Simulation summary

The (010) surface of PbTe (P63/mmc) (15.5 Å film) was studied in optB86b-vdW, where its electron affinity χ equals 4.42 eV. Experiment gives PbTe (Fm-3m) an electron affinity of 4.6 eV.

the zinc-blende SnGe (110) surface (4.4 Å slab, dangling bonds saturated with H) was studied in LDA, where its electron affinity χ equals 3.56 eV.

the 4H-Ge (10-10) surface (10.4 Å slab, dangling bonds saturated with H) was studied in PBEsol, where its electron affinity χ equals 3.68 eV.

Within r2SCAN, the (010) surface of TiGeO4 (Cmmm) (6.5 Å film) is found to have an electron affinity χ of 6.00 eV.

Within WC, a slab cut parallel to the (001) plane of Ba2SnO4 (thickness ≈ 13 Å) is found to have an electron affinity χ of 1.26 eV.

the orthorhombic In3PAsSb (010) surface (No. 44) (10.9 Å slab) was studied in PBE, where its electron affinity χ equals 4.10 eV.

the B3 ZnO (110) surface (9.7 Å slab) was studied in PBEsol+D3, where its electron affinity χ equals 4.52 eV. Experiment gives ZnO (P63mc) an electron affinity of 4.17 eV.

Within LDA, the (110) surface of CsRbFCl (P4mm) (6.3 Å film) is found to have an electron affinity χ of 1.27 eV.

the hexagonal Ge3Si (10-10) surface (No. 186) (6.9 Å slab, dangling bonds saturated with H) was studied in LDA, where its electron affinity χ equals 3.52 eV.

Within PBEsol, the cubic PdTe2 (001) surface (No. 205) (6.6 Å slab) is found to have an electron affinity χ of 4.71 eV.

Within LDA, a 2D form of rhombohedral MnBi2Se2Te2 (No. 166) (1 ML) is found to have an electron affinity χ of 4.15 eV.

Within PBE, a 2D form of In2TeS (remark: doubtful) is found to have an electron affinity χ of 4.18 eV.